With HSE06 hybrid DFT, we obtain for a Mg–vacancy defect pair (Mg(Ga)–V(Ga)) in beta-gallium oxide in C2/m, monoclinic (4-fold O-coordinated Ga site (mean distance 1.84 Å) and 6-fold O-coordinated Ga site (mean distance 2.00 Å), total magnetic moment 2 μB for q = -2 and 1 μB for q = -3, metastable configuration for q = -3) (remark: the pair isn't bound at some charges; its two charges lie on unlike sites; such barriers missed their lab check, and real ones can be far lower) a Marcus barrier for electron capture in charge state -2 of 0.02 eV.
Calculations on an Ag–Cl defect pair (Ag(Zn)–Cl(S)) in zinc blende ZnS in F-43m, cubic (lowest-energy configuration for each charge state) with HSE06 hybrid DFT (remark: not checked against measurements) yield a lowest principal value of the force dipole tensor at defect charge q = +1, Fermi level at the top of the valence band (positive when it dilates the crystal) of 3.2 eV, a middle eigenvalue of the elastic dipole tensor, charge state +1, E_F at the valence band maximum (positive for lattice expansion) of 7.6 eV and a P_max(q = +1, E_F = E_VBM), largest eigenvalue of the elastic dipole tensor (positive = expansion) of 9.0 eV.
With r²SCAN-D4/SMD//B3LYP-D4 with no outer waters, we obtain for the aqueous conversion of [Pb(C3H4N2)2(H2O)2]²⁺ (distorted seesaw, singlet, ligand bound by 2 ring N, protonated at ring N ×2) to [Pb(C3H4N2)2(H2O)3]²⁺ (square pyramidal, singlet, ligand bound by 2 ring N, protonated at ring N ×2) (balanced by liquid water; ligand, in any protonation state: imidazole) (remark: not checked against measurements) a standard Gibbs energy change (ΔG°, 25 °C) of 3.3 kJ/mol.
Calculations on H added to a regular Ge-Ge bond near the nitridated GeO2/Ge(001) interface (z = 1.1 Å into Ge, with z = 0 at interface 2) with HISS (remark: one site in one model; a metastable level in HSE06; the passivant doesn't stay bonded at the defect; the defect moves or rebonds away from this site; the same calculation in HSE06 missed its lab check) yield an E_t − E_v (+1/0), Ge of 0.71 eV.
With HSE06 hybrid DFT, we obtain for a F–Si defect pair (F(O)–Si(Hf)) in monoclinic hafnium oxide in P2_1/c, monoclinic (charge 0, spin 1/2, on the O site with 3 Hf at a mean 2.08 Å, about C1 symmetry, nucleus: O with 1 Si at 1.72 Å and 2 Hf at 2.12 to 2.13 Å, 1.72 Å from the atom with the most spin) a ¹⁷O principal hyperfine coupling constant (smallest in magnitude) of -26.2 MHz, a ¹⁷O principal hyperfine coupling constant (middle by magnitude) of -26.5 MHz, a ¹⁷O principal hyperfine coupling constant (largest in magnitude) of -50.8 MHz and a core contribution to the ¹⁷O Fermi contact term of 6.01 MHz.
With r2SCAN meta-GGA, we obtain for a Zn atom (bonded to 4 O; 3.24 Å from the defect) at an O vacancy (charge +2; the missing O was bonded to 1 Ga and 2 Zn; nearest metals Ga at 2.4 Å, Zn at 2.7 Å, Zn at 2.7 Å, Zn at 2.7 Å and Zn at 2.8 Å) in amorphous oxide of Ga and Zn in the atomic ratio 1:5 (remark: not checked against measurements; a learned potential made the glass; without the cell's charged background, about 0.2 eV higher per unit of positive charge; with the core hole its sign may differ) an initial-state Zn 1s core-level binding energy shift relative to the Zn average in the defect-free film of -0.10 eV and an initial-state contribution to the Zn 1s binding energy shift, referenced to the same atom with no defect present of 0.03 eV.
Calculations on a freestanding (10-10) thin film (t = 1.17 nm) of trigonal Al3Pt2 in P-3m1, trigonal (conduction along [1-210] at 300 K, 10 layers of atoms, each face ending in aluminum) with RPBE on rescaled r²SCAN geometries (remark: not checked against measurements) yield a Sharvin conductance per width G_Sh/W at a Fermi-level offset of -0.2 eV of 6.15 G₀/nm, a Sharvin conductance per width G_Sh/W at a Fermi-level offset of -0.1 eV of 5.65 G₀/nm, a Sharvin conductance per width G_Sh/W at a Fermi-level offset of +0.1 eV of 5.00 G₀/nm and a Sharvin conductance per width G_Sh/W at a Fermi-level offset of +0.2 eV of 6.35 G₀/nm.
Calculations on a C atom (bonded to H, 2 C and Ru; one of 8 alike) of intact adsorbed RuCp2 on p(2×2) asymmetric-dimer phase of clean Si0.5Ge0.5(100) (0.82 nm⁻² coverage) with r²SCAN ΔSCF on r²SCAN+rVV10 geometries (remark: not checked against measurements; one random arrangement of the alloy; partly dissociated, with a bond stretched by over 18%; less sure, as electrons probably drifted into a level that the hole pulls down) yield a core-level C 1s binding-energy shift (relative to C bonded to H, 2 C and Ru in gaseous RuCp2) of -0.01 eV and a final-state (screening) part of the C 1s shift (relative to C bonded to H, 2 C and Ru in gaseous RuCp2) of -1.80 eV.
With B3LYP-D4/C-PCM, we obtain for the aqueous cleavage of the Ge-Si bond of GeH3-SiH3 (a cluster model of SiGe) by HF2⁻ with NH4⁺ (3 further explicit waters, etchant at 1 mol/L, its parts already together, direct path with no adduct) (remark: this method missed its lab check; ωB97M-V's barriers for Ge and SiGe are far above those from measured etch rates) a ΔG at 25 °C from the lower to the upper of the two points defining the ωB97M-V barrier of 172.1 kJ/mol.
Calculations on surface-bound CH3NH2 on aluminum-terminated NiAl(100) with optB88-vdW//rev-vdW-DF2 (remark: the same calculation in rev-vdW-DF2 missed its lab check) yield a binding energy to the surface (negative if bound) of -1.49 eV and a formation energy taking CH4(g), NH3(g) and H2(g) as reference states of -0.46 eV.
With transition-state theory with Eckart tunneling on PBE0-D3(BJ)//ωB97X-D3(BJ), we obtain for the gas-phase ligand exchange Ta((CH3)3CN)(N(CH3)2)3 + SiH2I2 → Ta((CH3)3CN)(N(CH3)2)2I + SiH2IN(CH3)2 (remark: not checked against measurements; a far lower saddle may exist; overstated, as the saddle lies below the reactants) a log10(k_∞/cm³ molecule⁻¹ s⁻¹) at 100 °C of -14.4, a log10(k_∞/cm³ molecule⁻¹ s⁻¹) at 200 °C of -15.0, a log10(k_∞/cm³ molecule⁻¹ s⁻¹) at 300 °C of -15.4 and a log10(k_∞/cm³ molecule⁻¹ s⁻¹) at 400 °C of -15.6.
With r2SCAN meta-GGA, we obtain for a S–vacancy defect pair (S(P)–V(In)) in indium phosphide (InP) (charge -2, atom: S with 3 In at 2.55 Å, part of the defect) a net Bader charge on S in the ground state of -0.81 e.
Calculations on the reaction Rh(C2H4)2(acac)* → Rh(CH3C(O)CHC(CH2)O)(C2H4)2* + H* on Rh(211) precovered with 11.2 H per nm² (1.78 nm² cell, acac: acetylacetonate) with harmonic transition-state theory on RPBE//rev-vdW-DF2 (remark: may be too fast, as any rise to the separated fragments isn't counted; the reactant is unbound in this method, so this means little) yield a base-10 logarithm of the forward reaction rate constant in s⁻¹ at 200 °C of 6.1, a base-10 logarithm of the forward reaction rate constant in s⁻¹ at 300 °C of 7.2 and a base-10 logarithm of the forward reaction rate constant in s⁻¹ at 400 °C of 8.0.
Calculations on a vacancy–H defect pair (V(Sr)–H(i)) in tetragonal strontium titanate (charge -1, Cs symmetry, local vibrational mode: the highest of 2, mainly a stretch of O-H) with PBEsol at r²SCAN's lattice (remark: the perfect host has unstable modes in r2SCAN) yield a harmonic wavenumber of 3611 cm⁻¹.
With rev-vdW-DF2, we obtain for an ordered monolayer of the silanetriol C8H20O3Si (O-H* + R-Si(OH)3 → O-Si(OH)2R* + H2O, R = octyl) on hydroxylated rutile SnO2(110), with 4.7 terminal OH and 4.7 bridging OH per nm² (Γ = 3.11 molecules nm⁻², 2/cell) (remark: sensitive to the slab's thickness; the silanes aren't cross-linked) a N_gauche in the tails of 0 per cell, an average number of bonds anchoring the adsorbate to the surface of 1 per molecule and a mean bond length between adsorbate Si and surface O of 1.69 Å.
Calculations on the reaction Ir(cyclo[C(CH2)CHCHCHCH])(chd)* → Ir(chd)* + cyclo[C(CH2)CHCHCHCH]* on Ir(111) (chd: 1,3-cyclohexadiene) with harmonic transition-state theory on optB88-vdW//rev-vdW-DF2 (remark: the same calculation in rev-vdW-DF2 missed its lab check on barriers; an adsorbate's ring lies on the surface, and has nearly left its metal) yield a base-10 logarithm of the forward reaction rate constant in s⁻¹ at 200 °C of 10.2, a base-10 logarithm of the forward reaction rate constant in s⁻¹ at 300 °C of 10.7 and a base-10 logarithm of the forward reaction rate constant in s⁻¹ at 400 °C of 11.2.
Calculations on the antipolar Pbca phase of ZrO2 with La substituted on 12.5% of the cation sites and 3.12% of the O sites vacant for charge compensation (in-plane lattice fixed to the polar phase's (001) plane at 0% biaxial strain, most stable orientation of this phase, one Zr28La4O62 special quasirandom structure) with r²SCAN+rVV10 (remark: not checked against measurements) yield a computed bandgap (counting any defect levels) of 4.03 eV.
Calculations on the gas-phase dissociative ionization e⁻ + TaCl3(OiPr)2 → TaCl3(OiPr)⁺ + OiPr + 2 e⁻ with PBE0-D3(BJ)//ωB97X-D3(BJ) (remark: not checked against measurements) yield a 0 K thermochemical limit for the reaction of 10.43 eV.
Calculations on the etch step *RuO3 + *Cl → RuO3Cl(g) (the Ru is an adatom, and takes Cl from the terrace) on Ru(10-10) with 1.1 Cl per nm² on its terrace (0.92 nm² cell) with RPBE//r²SCAN+rVV10 (remark: not checked against measurements; its electronic state is in doubt; r2SCAN+rVV10's magnetism here may be an artefact; the open-shell product is less sure; the saddle may be that of another motion) yield an overall activation energy with desorption included, taken as the largest climb from any state to a later one of 5.87 eV.
With DD-PBE0, we obtain for substitutional Cl at the O site in a-InGaZnO with In:Ga:Zn = 1:1:2 (E_F = E_CBM, chemical potentials from ½Cl2 and ½O2, O site with Zn–O bonds of 1.98 and 2.13 Å and In–O bonds of 2.11 and 2.21 Å before substitution) (remark: a learned potential made the glass; not checked against measurements; one site in one model; includes a lasting rearrangement of the glass) a formation energy in charge state +1 of 2.22 eV.
With HSE06//r²SCAN+rVV10, we obtain for a single Re adatom on bare GaN(10-10) (remark: the same calculation in r2SCAN+rVV10 missed its lab check on barriers; the adatom is metastable, as it's lower once it enters or rearranges the surface; assumes that the spin changes freely along the path) a lowest hopping diffusion barrier of 0.457 eV and an activation energy for adatom hopping in the second easiest direction of 1.638 eV.
With RPBE, we obtain for cubic potassium tantalate (KTaO3) in Pm-3m, cubic (cubic perovskite, ideal tensile test along [111], cell free to relax under zero stress in the other components) (remark: not checked against measurements; in r2SCAN an instability sets in before the peak) a critical engineering strain ε_c at peak tensile stress of 47.5 %.
With r²SCAN+rVV10, we obtain for the etch step (*O)3Si(CF3) + HCl(g) → (*O)3SiCl + CHF3(g) (HCl replacing CF3) on SiO2(101) surface in the α-cristobalite phase with a silanol number of 4.9 OH/nm² (single silanols) (simulation cell of 1.63 nm²) (remark: this method missed its lab check on barriers) a reaction barrier measured from the adsorbed initial state of 2.63 eV.
Calculations on cubic rocksalt (B1) ZnS with 50% cadmium substitution on the cation sublattice (stress-free, Zn24Cd24S48 SQS supercell, one configuration) with DFT-LDA (remark: not checked against measurements) yield an a of 5.252 Å.
Calculations on the surface step Al(C2H5)3(ads) → Al(C2H5)2(ads) + C2H5(ads) on Al/Co-terminated CoAl(110) with a preadsorbed CH2CHCH2 coverage of 2.2 nm⁻² (in-plane cell area 0.91 nm²) with harmonic transition-state theory on rev-vdW-DF2 (remark: this method missed its lab check on clean surfaces' barriers; no saddle, as the path falls straight to the products; may be too fast, as any rise to the separated fragments isn't counted) yield a log10 of the reactive sticking coefficient at 300 °C, neglecting site blocking by the layer of -0.1.
With r2SCAN meta-GGA, we obtain for substitutional F at the O site in a-InGaZnO with In:Ga:Zn = 5:1:6 (4-fold O site, pre-defect distances 2.02/2.03 Å to Zn and 2.17/2.19 Å to In) (remark: a learned potential made the glass; not checked against measurements; one site in one model) a Fermi level, counted upwards from the conduction band minimum, at which the ion takes two electrons and parts into a neutral O vacancy and a distant ion (charge +1) of 1.01 eV.
With PBEsol ΔSCF on r²SCAN+rVV10 geometries, we obtain for a surface Y atom (bonded to 5 O, and to O of the adsorbate; 0.8 Å below the adsorbate-free surface's top heavy atom) beside reacted acetylacetone (enol) (split into C5H7O2 (on Y) and H (on O)) on bare bixbyite Y2O3(111) (coverage 0.52 per nm²) (remark: its lab check passed, but had no case like this; its calibration, in a metal, may not carry over; other products may be lower; less sure for a transition metal in a compound) an Y 3d5/2 binding energy (referenced to the vacuum level of the adsorbate-free surface, calibrated to one measured line) of 161.00 eV.
With r2SCAN meta-GGA, we obtain for one impact of a neutral 25 eV Ar atom on Si(100)-(2×1), with one OH and one H on each dimer, and every OH on the same side of the row (incident along the normal, aimed at a point 0.1 Å from the highest Si atom, on a line that passes 0.97 Å from H 2.0 Å above the top and 0.73 Å from O 1.5 Å above the top, slab at 0 K) (remark: not checked against measurements; a longer run might end differently; one trajectory, not a mean) a reaction energy for initial slab + free projectile → relaxed slab + outgoing species at rest of 3.38 eV.
With HSE06 hybrid DFT, we obtain for Si on Hf's site near the interface of amorphous HfO2 on amorphous SiO2 (0.3 Å into the amorphous HfO2 from interface 2, at a site bonded to 7 O) (remark: one site in one model; the glass itself may hold the carrier; not converged with the cell's size; this method missed its lab check) a (0/-2) charge transition level above the VBM of amorphous HfO2 of 4.96 eV, an energy from the 0/-2 transition level up to the amorphous HfO2 CBM of 0.59 eV, a (0/-2) charge transition level above the VBM of amorphous SiO2 of 5.43 eV and an energy from the 0/-2 transition level up to the amorphous SiO2 CBM of 2.04 eV.
Calculations on the recoil ejection of F from the surface of bare buckled-dimer Ge(100)-p(2×2) + F (12.5 nm⁻²) (5.395 eV F recoil perpendicular to and away from the surface, outermost site, 1 F–Ge surface bond, cell area 1.28 nm², 0 K, one run) with r²SCAN molecular dynamics yield a F height change z(7.74 fs) − z(0) of 0.53 Å, a F height change z(17.82 fs) − z(0) of 1.06 Å, a F height change z(31.9 fs) − z(0) of 1.58 Å, a F height change z(47.17 fs) − z(0) of 2.02 Å and a F height change z(70.05 fs) − z(0) of 2.56 Å.
With r2SCAN meta-GGA, we obtain for an In atom (with a share of the trapped electrons; neighbours O at 2.15, 2.18, 2.24 and 2.26 Å; nearest metal Zn at 2.68 Å; 3.42 Å from the defect) at interstitial H (charge -1; as a hydroxyl; nearest metals In at 2.3 Å, Zn at 2.3 Å, Zn at 2.6 Å, In at 2.7 Å and In at 2.8 Å) in amorphous In-Ga-Zn oxide (In:Ga:Zn = 3:1:1) (remark: such values missed their lab check, which had only other elements; a learned potential made the glass; it may ionize in a larger cell; metals trap two of the electrons, and in HSE06 such forms are almost never as stable as charge +1) a ¹¹⁵In nuclear quadrupole coupling constant (C_Q) of 157 MHz and an asymmetry parameter η of the electric field gradient tensor of 0.50.
Calculations on the reaction N-H* + BEt3 → N-BEt2* + C2H6 (first ligand exchange) on β-Si3N4(0001) functionalized with 6.0 NH2 and 6.0 NH per square nanometer (in-plane supercell area of 1.50 nm²) with r²SCAN+rVV10 yield a newly formed B–N bond distance in the final state of 1.41 Å.